{"compound": "cubic NiSi2", "space_group": "Fm-3m, cubic", "system": "(100) surface plane, CaF2 prototype, 16.2 Å slab, (1×1) cell, relaxed, split where adjacent atomic planes are 1.35 Å apart, on the Si-terminated face (other face Ni-terminated), the Ni atom 1.51 Å below the topmost atom", "method": "DFT-r2SCAN", "out-of-plane displacement Δz from the bulk site (positive outward) [Å]": -0.13, "magnitude of the lateral shift from the unrelaxed bulk position [Å]": 0.00, "Bader charge [e]": -0.97, "closest Ni-Si contact [Å]": 2.271}